First-principles data

[DFT (PBE)] Ru9Hg3BC2 [P-3m1]: net spin moment = 0.27 μ_B/atom